Simulation summary

A Cl atom (in ClF, which has no bond to the surface; bonded to F) of reacted ClF3 (split into ClF (with no bond to the surface), CH3F (with CH3 from the slab, with no bond to the surface) and F (on Si)) on amorphous SiO2 with a surface Si-CH3 density of 4.1 nm⁻² (coverage 0.69 per nm²) was studied in HSE06 ΔSCF on r²SCAN+rVV10 geometries (remark: not checked against measurements; one small patch, and a learned potential made the glass; other products may be lower; less sure, as electrons probably drifted into a level that the hole pulls down; a charge-transfer final state, so the main line may lie higher), where its XPS chemical shift of Cl 2p3/2 vs. Cl bonded to 3 F in ClF3(g) equals -5.98 eV.
A Cl atom (bonded to Mo, and to 2 Ru of the surface) of intact adsorbed MoCl5 on Ru(0001) with a quarter monolayer of atomic oxygen adsorbed at hcp hollows in a (2×2) arrangement (coverage 0.99 per nm²) was studied in r²SCAN ΔSCF on r²SCAN+rVV10 geometries (remark: not checked against measurements; at best metastable, as a reacted form is lower), where its ΔBE(Cl 2p3/2) vs. Cl bonded to H in HCl(g) (adsorbate-free surface work function Φ added) equals -3.54 eV, its Cl 2p3/2 CLS in the initial-state approximation, relative to Cl bonded to H in gas-phase HCl, after addition of the adsorbate-free slab's work function equals 0.98 eV and its final-state effect on the Cl 2p3/2 core-electron binding energy shift from Cl bonded to H in gaseous HCl, with energy scales aligned by adding the adsorbate-free surface's work function equals -4.52 eV.